DFT results

Q: What does HSE06 give for orthorhombic Sr2Cs3Br4Cl3 in Imm2, #44?
A: The calculated band gap is 5.67 eV.

Q: What does HSE06 give for CsNaV2Br8 in R-3?
A: The calculated least direct gap is 3.18 eV.

Task: estimate the r²SCAN result for monoclinic UO10H2S2 in P21/c, #14.
Answer: calculated band gap 2.89 eV

Q: What does r²SCAN give for orthorhombic Pd2PtSn2 intermetallic in Cmc21, #36?
A: The plasma frequency is 4.82 eV, the rms Fermi velocity is 6.84 ×10⁵ m/s, the resistivity times mean free path is 15.4 ×10⁻¹⁶ Ω m², the lowest plasma frequency is 3.50 eV, the highest plasma frequency is 5.79 eV and the resistivity times mean free path along best axis is 11.5 ×10⁻¹⁶ Ω m².

Q: What does r2SCAN+rVV10 give for cubic ammonium bromide (NH4Br) in P-43m, #215?
A: The mean Bader charge (N) is -1.16 e, the mean Bader charge (H) is 0.48 e and the mean Bader charge (Br) is -0.75 e.

Q: What does r2SCAN+rVV10 give for trigonal BSeF in P3m1, #156?
A: The electron density of states mass is 4.2 m_e, the effective density of conduction states at 300 K is 2.1e+20 per cm³, the distance to the next conduction band is 1.54 eV, the hole mass is 0.55 m_e, the hole density of states mass is 2.0 m_e and the effective density of valence states at 300 K is 7.3e+19 per cm³.

Task: estimate the r²SCAN result for orthorhombic La6Zn5In intermetallic in Cmmm, #65.
Answer: interband ε2 (0.5 eV) 40, interband ε2 (0.75 eV) 26, interband ε2 (1 eV) 33, interband ε2 (1.25 eV) 37, interband ε2 (1.5 eV) 29 and interband ε2 (2 eV) 21

Task: estimate the r²SCAN result for orthorhombic HfPd2 intermetallic in Cmcm, #63.
Answer: field gradient Vzz (Hf) 5.25 ×10²¹ V/m², field gradient's asymmetry (Hf) 0.38, quadrupole coupling size (Hf) 428 MHz and highest NQR line (Hf) 90.3 MHz